## BaBi2SnS6 (R3)
r²SCAN+rVV10 results
ab-plane hole mass: 0.62 m₀
hole effective mass along [001]: 0.41 m₀

## GaK2Sb2 (Pnma), 121Sb nuclear gamma resonance (NGR) spectrum
r²SCAN+rVV10 results
mean IS (vs. InSb): -0.06 mm/s

## Ag4F7In (P-1)
r²SCAN results
hole mass 7° off the a-axis: 2.9 m₀
effective mass of holes at 7° to the ac-plane normal: 11 m₀

## C10H9ClN2O (P-1)
r²SCAN+rVV10 results
Pugh's ratio B/G: 2.45
vl: 3.62 km/s
transverse acoustic velocity: 1.86 km/s
average sound speed v_avg: 2.08 km/s
Debye temperature θD: 291 K
κph,min: 0.90 W m-1 K-1

## Mn2N6Sr5 (C2/c)
HSE results
calculated band gap: 1.51 eV

## Ge7Ni12Sr2 (P-6)
r²SCAN results
shortest Ni–Ge bond length: 2.28 Å
shortest Sr–Ge bond length: 3.09 Å
shortest Sr–Ni bond length: 3.09 Å

## CoCr2O8Rb (P-1)
r²SCAN+U results
energy above hull (E_hull): 37 meV per atom
D_calc: 3.58 g/cm³

## CaFeMg30O32 (P4/mmm)
r²SCAN+U results
elastic shear modulus: 128 GPa
Young's modulus (Y): 305 GPa
Poisson ratio: 0.19
D_calc: 3.66 g/cm³
bulk modulus B: 164 GPa
universal elastic anisotropy index: 0.14

## Br5In2LiMn (Cmc2_1)
r²SCAN+U+rVV10 results
shortest Li–Br bond length: 2.45 Å
shortest Mn–Br bond length: 2.68 Å
shortest In–Br bond length: 3.11 Å

## Au2Sb (C2/m), 121Sb Mössbauer spectrum
r²SCAN results
Sb IS vs. InSb: -2.29 mm/s
Sb quadrupole coupling constant: 1.93 mm/s
electric field gradient Vzz at Sb: -4.40 ×10²¹ V/m²
EFG asymmetry parameter η at the Sb site: 0.13

## MgO10P2V2 (C2/m)
r²SCAN+U results
electron effective mass for density of states calculations: 16 m₀
effective density of states in the conduction band at 300 K: 1.6e+21 per cm³
energy of the next same-spin conduction band above the lowest conduction band: 0.02 eV
mh*: 44 m₀
valence-band density-of-states effective mass: 19 m₀
Nv at 300 K: 2.2e+21 per cm³

## Sr2NBr (strontium nitride bromide) (P6_3/mmc)
r²SCAN+rVV10 results
shortest Sr–N bond length: 2.62 Å
shortest Sr–Br bond length: 3.24 Å

## BaCmAgPo3 (Cmcm)
r²SCAN+rVV10 results
⟨V_Bader⟩(Ba): 29.3 Å³
⟨V_Bader⟩(Cm): 22.9 Å³
⟨V_Bader⟩(Ag): 23.7 Å³
⟨V_Bader⟩(Po): 44.3 Å³

## CuP2O6 (cupric metaphosphate) (C2/c)
r²SCAN results
electron m* (∥ a): 5.1 m₀
electron effective mass along b: 6.7 m₀

## RuTi4Zr (C2/m)
r²SCAN results
ρλ figure of merit along the worst transport axis: 23.6 ×10⁻¹⁶ Ω m²

## C14H15ClN2OPd (P-1)
r²SCAN+rVV10 results
Bader partial charge averaged over N sites: -0.97 e
Bader partial charge averaged over H sites: 0.10 e
Bader partial charge averaged over Pd sites: 0.63 e
Bader partial charge averaged over C sites: 0.09 e
Bader partial charge averaged over O sites: -0.76 e
Bader partial charge averaged over Cl sites: -0.68 e

## Ga4PdY2Zn3 (P-4m2)
r²SCAN results
remark: metallic, and in good metals electrons carry most of the heat
Pugh's ratio B/G: 2.39
vl: 4.55 km/s
transverse acoustic velocity: 2.36 km/s
average sound speed v_avg: 2.64 km/s
Debye temperature θD: 300 K
κph,min: 0.75 W m-1 K-1

## AcK3O9Pu2 (P3m1)
r²SCAN results
net magnetic moment μ: 0.13 μ_B/atom

## CuNi4Sn2Y (R-3m)
r²SCAN results
density of states at the Fermi level with spin-orbit coupling: 0.51 per eV per atom

## Ge3Ir4VY2 (P-4m2), 193Ir nuclear gamma resonance (NGR) spectrum
r²SCAN results
mean isomer shift δ with respect to metallic iridium: 0.40 mm/s

## Pd6Pt6Sr (Immm)
r²SCAN results
Bader partial charge averaged over Sr sites: 1.46 e
Bader partial charge averaged over Pd sites: 0.03 e
Bader partial charge averaged over Pt sites: -0.27 e

## Hf5Rh3 (P4/mmm)
r²SCAN results
elastic shear modulus: 58.0 GPa
Young's modulus (Y): 156 GPa
Poisson ratio: 0.34
D_calc: 13.6 g/cm³
bulk modulus B: 164 GPa
universal elastic anisotropy index: 0.17

## C2FeSc2 (Pnma)
r²SCAN results
Sc 3d PDOS per atom integrated over occupied states: 1.8
Fe 3d PDOS per atom integrated over occupied states: 6.7
iron 3d band centre (filled states only, Fermi level at zero): -2.95 eV
C 2p PDOS per atom integrated over occupied states: 3.4
carbon 2p band centre (filled states only, Fermi level at zero): -3.29 eV

## CuGa4Ni2Y (R-3m)
r²SCAN results
shortest Ni–Ga bond length: 2.46 Å
shortest Cu–Ga bond length: 2.48 Å
shortest Y–Ga bond length: 2.95 Å